Computed values

Calculations on ZrSe2 (P4_2/nmc, #137) with LAK (remark: doubtful: it includes the strain energy of another functional's geometry) yield an E_f of -1.2 eV atom⁻¹.
With MACE-MPA-0 (machine-learned potential), we obtain for NiPd5Ge2Si (Pm) an E_f of -0.5 eV atom⁻¹.
Calculations on LiZn5O3F5 (R3m, #160) with PBEsol yield an E_f of -2.0 eV atom⁻¹.
Calculations on W3MoO12 (P4/mmm, #123) with LAK (remark: doubtful: it includes the strain energy of another functional's geometry) yield an E_f of -2.3 eV atom⁻¹.
With PBEsol, we obtain for Y2Re2AlSb (Amm2, #38) an E_f of -0.3 eV atom⁻¹.
With PET-OMAD-S (machine-learned potential), we obtain for In3AlSb4 (Cm) (Cm order with 38% unlike pairs) an E_f of -0.1 eV atom⁻¹.
Calculations on SrCaTi2O6 (P4/mmm) with PBE yield an E_f of -3.1 eV atom⁻¹.
With PBEsol, we obtain for Sr2ZrPbO6 (P4/mmm, #123) (remark: doubtful: it includes the strain energy of another functional's geometry) an E_f of -2.5 eV atom⁻¹.
With LDA, we obtain for B-Ta2O5 (remark: doubtful: it includes the strain energy of another functional's geometry) an E_f of -3.2 eV atom⁻¹. Experiment gives Ta2O5 (β, orthorhombic) a formation enthalpy of -2047.3 kJ/mol.
With PBE, we obtain for NaLaHfNbO6 (F-43m, #216) an E_f of -2.9 eV atom⁻¹.
With WC, we obtain for Ta2WMoP4 (Pmm2, #25) (remark: doubtful: it includes the strain energy of another functional's geometry) an E_f of -0.8 eV atom⁻¹.
With PBE+D3(BJ), we obtain for Al2SeS (P3m1) (P3m1 order with 33% unlike pairs) an E_f of -0.8 eV atom⁻¹.
With PBE, we obtain for Li2Mn3NbO8 (C2/m, #12) an E_f of -2.0 eV atom⁻¹.
Calculations on In2GaAlP4 (Cm, #8) with r²SCAN+D3(BJ) (remark: doubtful: it includes the strain energy of another functional's geometry) yield an E_f of -0.5 eV atom⁻¹.
Calculations on Dy4Ni9Si5 (R-3m) with PBE yield an E_f of -0.7 eV atom⁻¹.
Calculations on BaSrTi2O6 (P4/mmm, #123) with r2SCAN (remark: doubtful: it includes the strain energy of another functional's geometry) yield an E_f of -3.5 eV atom⁻¹.
Calculations on Li2ZrSeO6 (R3, #146) with PBEsol (remark: doubtful: two programs disagree under PBEsol) yield an E_f of -2.0 eV atom⁻¹.
With PBE, we obtain for ZrCoSi (Pnma, #62) an E_f of -0.9 eV atom⁻¹.
With r²SCAN+rVV10, we obtain for LuNi2B2Ge (I4/mmm) (remark: doubtful: it includes the strain energy of another functional's geometry) an E_f of -0.1 eV atom⁻¹.
Calculations on Pb2SnHfS6 (Amm2, #38) with PBEsol yield an E_f of -0.6 eV atom⁻¹.
With LDA, we obtain for GeBi3SbS7 (P3m1, #156) an E_f of -0.4 eV atom⁻¹.
Calculations on Ga2PCl (P-6m2, #187) with rev-vdW-DF2 yield an E_f of -0.3 eV atom⁻¹.
With RPBE, we obtain for Pb2ZrHfO6 (P4mm) an E_f of -2.5 eV atom⁻¹.
Calculations on In2Ga2Se3Te (P3m1) with PBE+D3(BJ) yield an E_f of -0.4 eV atom⁻¹.
With SevenNet-l3i5 (machine-learned potential), we obtain for cubic ZrO2 (Fm-3m) an E_f of -3.3 eV atom⁻¹. As measured, ZrO2 (baddeleyite, P21/c) has a formation enthalpy of -1100.6 kJ/mol, or -3.8022 eV/atom (298 K).
Calculations on Sc2Pb (P6_3/mmc, #194) with PBE yield an E_f of -0.3 eV atom⁻¹.
Calculations on C3Si (P3m1) with PBEsol yield an E_f of 0.4 eV atom⁻¹.
Calculations on Ti2VC2Si (P6_3mc, #186) with LAK (remark: doubtful: it includes the strain energy of another functional's geometry) yield an E_f of -0.8 eV atom⁻¹.
With PBEsol, we obtain for PtCu3Al8 (C2, #5) (remark: doubtful: it includes the strain energy of another functional's geometry) an E_f of -0.3 eV atom⁻¹.
Calculations on TiMo (R-3m) with PBE yield an E_f of 0.2 eV atom⁻¹.
With PBE, we obtain for CoIr2Si6 (P-3m1, #164) (remark: doubtful: it includes the strain energy of another functional's geometry) an E_f of -0.5 eV atom⁻¹.
Calculations on CuBiS2 (Amm2) with vdW-DF-C09 yield an E_f of -0.2 eV atom⁻¹. In experiments on CuBiS2 (Pnma), the formation enthalpy is -138.2 kJ/mol (298 K, EMF).